{"compound": "a-Ga-Zn-O (cation ratio Ga:Zn = 1:5)", "system": "Zn atom (bonded to 4 O; 4.00 Å from the defect) at interstitial H (charge -1; as H on metal; nearest metals Zn at 1.7 Å, Zn at 2.0 Å, Zn at 2.2 Å, Zn at 3.0 Å and Ga at 3.2 Å)", "method": "HSE06 on r²SCAN geometries", "remark": "such values missed their lab check; a learned potential made the glass; usually not the lowest form at this charge", "⁶⁷Zn quadrupole coupling constant (C_Q) [MHz]": -18.5}
{"compound": "amorphous InGaZnO4", "system": "Zn atom (bonded to 4 O; 3.85 Å from the defect) at interstitial H (charge +1; as a hydroxyl; nearest metals Zn at 2.3 Å, Ga at 2.5 Å, Zn at 2.6 Å, Ga at 2.7 Å and Zn at 3.4 Å)", "method": "HSE06 on r²SCAN geometries", "remark": "such values missed their lab check; a learned potential made the glass", "⁶⁷Zn quadrupole coupling constant (C_Q) [MHz]": 17.3}
{"compound": "amorphous indium gallium zinc oxide with an atomic ratio of In:Ga:Zn = 1:3:6", "system": "Zn atom (bonded to 4 O; 3.85 Å from the defect) at an O vacancy (charge 0; the missing O was bonded to 2 Ga and 2 Zn; nearest metals Ga at 1.4 Å, Ga at 1.6 Å, Zn at 2.1 Å, Zn at 2.5 Å and Zn at 3.3 Å)", "method": "HSE06 on r²SCAN geometries", "remark": "such values missed their lab check; a learned potential made the glass", "⁶⁷Zn quadrupole coupling constant (C_Q) [MHz]": 25.1}
{"compound": "amorphous In-Ga-Zn oxide (In:Ga:Zn = 1:3:2)", "system": "Zn atom (bonded to 4 O; 3.51 Å from the defect) at interstitial H (charge -1; as H on metal; nearest metals Ga at 1.5 Å, Zn at 2.5 Å, In at 2.5 Å, Ga at 3.0 Å and Zn at 3.4 Å)", "method": "HSE06 on r²SCAN geometries", "remark": "such values missed their lab check; a learned potential made the glass; usually not the lowest form at this charge", "⁶⁷Zn quadrupole coupling constant (C_Q) [MHz]": 24.2}
{"compound": "amorphous indium gallium zinc oxide with an atomic ratio of In:Ga:Zn = 2:2:1", "system": "Zn atom (bonded to 4 O at 1.91 to 2.13 Å), quenched sample no. 5, free of defects", "method": "r²SCAN with semicore states", "remark": "such values missed their lab check; a learned potential made the glass", "⁶⁷Zn quadrupole coupling constant (C_Q) [MHz]": -21.8}
{"compound": "amorphous indium gallium zinc oxide with an atomic ratio of In:Ga:Zn = 2:1:3", "system": "Zn atom (bonded to 4 O; 3.91 Å from the defect) at an O vacancy holding one H (charge -1; as H on metal; the missing O was bonded to 1 In, 2 Ga and 1 Zn; nearest metals Ga at 1.3 Å, In at 1.7 Å, Zn at 2.7 Å, Ga at 3.1 Å and Zn at 3.3 Å)", "method": "r²SCAN", "remark": "such values missed their lab check; a learned potential made the glass; metals trap two of the electrons, and in HSE06 such forms are almost never as stable as charge +1", "⁶⁷Zn quadrupole coupling constant (C_Q) [MHz]": 38.2, "η (EFG)": 0.73}
{"compound": "amorphous In-Ga-Zn oxide (In:Ga:Zn = 1:1:4)", "system": "Zn atom (bonded to 4 O; 3.20 Å from the defect) at interstitial H (charge -1; as a hydroxyl; nearest metals In at 2.5 Å, Zn at 2.7 Å, Zn at 2.7 Å, Zn at 2.7 Å and Zn at 2.7 Å)", "method": "LAK on r²SCAN geometries", "remark": "such values missed their lab check; a learned potential made the glass; metals trap two of the electrons, and in HSE06 such forms are almost never as stable as charge +1; includes a lasting rearrangement of the glass", "⁶⁷Zn quadrupole coupling constant (C_Q) [MHz]": 15.1}
{"compound": "a-Ga-Zn-O (cation ratio Ga:Zn = 1:2)", "system": "Zn atom (bonded to 4 O; to 5 O without the defect; 2.03 Å from the defect) at an O vacancy (charge 0; the missing O was bonded to 2 Ga and 1 Zn; nearest metals Ga at 1.5 Å, Ga at 1.6 Å, Zn at 2.0 Å, Zn at 2.7 Å and Zn at 3.6 Å)", "method": "r²SCAN", "remark": "such values missed their lab check; a learned potential made the glass", "⁶⁷Zn quadrupole coupling constant (C_Q) [MHz]": 38.1, "η (EFG)": 0.67}